Computed values

Calculations on a sheet of GeBi2Te4 [R-3m] (1 layer) with HSEsol yield a conduction band minimum below the vacuum level of 4.25 eV.